DFT results

Within DFT-r2SCAN, Sc₂Te₂Se (Cc) (+1.5% shear, axes [010] and [001]) is found to have a lowest optical phonon at the zone centre (negative if imaginary) of 60.06 cm⁻¹.
Within PET-OMat-S (machine-learned potential), scheelite-type MoBaO₄ (I4₁/a) is found to have a mean lattice thermal conductivity at 300 K of 2.005 W/(m K), a lattice thermal conductivity across the c axis at 300 K of 2.161 W/(m K), a lattice thermal conductivity along the c axis at 300 K of 1.693 W/(m K) and a mean lattice thermal conductivity at 300 K with a single isotope of each element of 2.030 W/(m K).
Within DD-r²SCANH, YKSSe (R3m) is found to have a theoretical smallest direct gap of 4.315 eV.
Within B3PW91, ZrLiRbF₆ (P312) is found to have a volume of 18.0 Å³ per atom.
Within DFT-r2SCAN, AgRh₂Y₃ (P4/mmm) ((001)-plane biaxial strain: +1.5%) (remark: without LO-TO splitting) is found to have a top optical phonon of 197 cm⁻¹.
3R-WS₂ (R3m) (+4.5% shear, axes [11-20] and [0001]) was studied in HSE06+D3, where its theoretical smallest direct gap equals 2.418 eV, its energy relative to the unstrained cell equals 0.714 meV/atom and its shear stress equals 0.459 GPa. Measurements on unstrained WS2 (3R, R3m) find a smallest direct gap of 2.06 eV (77 K, A exciton transition energy, exciton binding not added).
PbKCsF₆ (P3m1) ((0001)-plane biaxial strain: -2%) was studied in DFT-r2SCAN, where its theoretical smallest direct gap equals 4.453 eV.
Within LC-ωPBE, MoLi₂NaF₆ (R-3) is found to have a shear modulus (Hill average) of 24.80 GPa, a Young's modulus (Hill average) of 64.39 GPa, an elastic constant C11 of 83.12 GPa, an elastic constant C12 of 30.69 GPa, an elastic constant C13 of 37.64 GPa and an elastic constant C33 of 105.8 GPa.
ZrSi3C4 (P-4m2) was studied in PET-MAD-S 1.6 (machine-learned potential), where its energy of formation equals -0.16 eV per atom.
Al₃RuNb₂ (R-3m) was studied in DFT-r2SCAN, where its density of states within about 0.2 eV of the Fermi level equals 0.769 states/eV per atom, its Drude plasma energy (mean over directions) equals 4.145 eV, its Drude plasma energy (in the basal plane) equals 4.239 eV, its Drude plasma energy (along c) equals 3.950 eV, its resistivity times mean free path, ρλ (mean over directions) equals 11.64 10⁻¹⁶ Ω m² and its resistivity times mean free path, ρλ (in the basal plane) equals 10.82 10⁻¹⁶ Ω m².
Within PET-OMAD-S (machine-learned potential), In₄BSb₅ (Imm2) (remark: without LO-TO splitting) is found to have a top optical phonon of 518 cm⁻¹.
Within vdW-DF-cx, Y₄ScInSb₆ (Cm) is found to have a theoretical band gap of 0.00 eV.
Within DFT-PBEsol, Pt₂Ge (P6₃/mmc) (in the Ni₂Ge lattice) is found to have a lowest optical phonon at the zone centre (negative if imaginary) of 62.00 cm⁻¹.
Within DFT-PBEsol, Sn₂TiZr₄Hf (C2/m) is found to have a bulk modulus of 112 GPa.
Within DFT-PBEsol, NiPd₃Fe₂ (C2/m) is found to have a density of states within about 0.2 eV of the Fermi level of 0.917 states/eV per atom, a spin polarisation near the Fermi level of -68.07 %, a shear modulus (Hill average) of 83.97 GPa, a Young's modulus (Hill average) of 220.7 GPa, a largest spin moment on one atom of 3.068 μB and a Poisson's ratio (Hill average) of 0.314.
PbMgSr₂Te₄ (P2/m) was studied in DFT-HSE06, where its theoretical band gap equals 2.33 eV.